{"compound": "platinum cobalt nickel silicide (PtCoNi₂Si₂)", "space_group": "P4mm, No. 99", "method": "LDA", "density of states within about 0.2 eV of the Fermi level [states/eV per atom]": 0.560}
{"compound": "silver thallium indium iodide (Ag₂TlInI₄)", "space_group": "P2/m, No. 10", "method": "r²SCAN", "formation energy [eV per atom]": -0.55}